Simulation summary

Compound; Space group; Case; Method; IP [eV]
trigonal LiCrPBr; P3m1; (11-20) slab, 5.3 Å thick; PBEsol; 4.70
Ga2SeS; -; two-dimensional crystal; HSE03; 6.40
Ga3As2Sb; I-4m2; (100) surface, 6.3 Å film; PBE; 4.73
layered perovskite KLaTiO4; -; (100) slab, 9.5 Å thick; PBEsol; 4.50
SnPtS2Se2; C2/m; sheet, 1 layer; PBE; 5.44
tetragonal KAlF4; I-4m2; (100) slab, 14.6 Å thick; PBE; 8.89
monoclinic HfO2; P21/c; (010) surface, 10.3 Å film; rSCAN; 3.80
monoclinic Ga3AlAs4; Cm; (010) slab, 6.1 Å thick; AM05; 5.00
rhombohedral InGa2AlSb4; R3m; (11-20) slab, 11.0 Å thick; HSE06; 4.96
GeBiSbTe4; -; two-dimensional crystal; HSE06@PBE; 5.32
monoclinic WMoS2Se2; Cm; two-dimensional crystal, layer count 2; r2SCAN; 5.36
trigonal InGaSb2; P3m1; (11-20) slab, 6.7 Å thick; LDA; 4.99
monoclinic SnGeTe2; Cm; (010) slab, 6.4 Å thick; PBE; 4.66
trigonal GaAlN2; P3m1; (11-20) slab, 9.4 Å thick; PBE; 5.82
W2MoS4Se2; -; sheet; HSE06@PBE; 5.70
Ga3AsSb2; Imm2; (010) surface, 6.4 Å film; PBEsol+D3(BJ); 4.76
rhombohedral CdHgZn3S5; R3m; (11-20) slab, 5.9 Å thick; PBE; 5.98
monoclinic BiSbSeTe2; P2/m; two-dimensional crystal, layer count 3; r2SCAN; 5.02
rhombohedral GaBP2; R3m; (11-20) slab, 7.0 Å thick; r2SCAN; 5.59
monoclinic In3AlAs4; Cm; (010) slab, 6.3 Å thick; revTPSS; 5.03
CrF3; R-3c; (10-10) surface, 7.1 Å film; r2SCAN; 6.91
Sb2Te3; R-3m; sheet, 2 layers; PBE+D3(BJ); 4.64
tetragonal CsTlClI; P4mm; (110) slab, 17.1 Å thick; HSE06@PBE; 5.27
ZnSiPAs; -; (11-20) film, about 8 Å thick (on the ordered crystal's own axes); optB86b-vdW; 5.10